First-principles data

[PBEsol] calcium scandium oxide (Fd-3m): bulk modulus = 144 GPa
[HSE06] ordered Ga0.5Al1.5NP (Cmm2): bulk modulus = 129 GPa
[PET-MAD-S 1.6+D3(BJ) (machine-learned potential)] Hf2 Pt1 S4 Se2 (C2/m): bulk modulus = 33 GPa
[PET-OMat-S (machine-learned potential)] ordered Hg0.25Cd0.75S0.25Te0.75 (R3m): bulk modulus = 37 GPa
[PBEsol] Cd1 O1 Sr1 Te1 (Cmc2_1): bulk modulus = 45 GPa
[r2SCAN] ullmannite-type IrSbSe (P2_13): bulk modulus = 143 GPa
[LDA] CsCl-type caesium bromide (Pm-3m): bulk modulus = 21 GPa [lab value: bulk modulus = 15.7 GPa (B2 (CsCl-type))]
[PET-OMat-S+D3(BJ) (machine-learned potential)] BaLi2Te2 (I4/mmm): bulk modulus = 33 GPa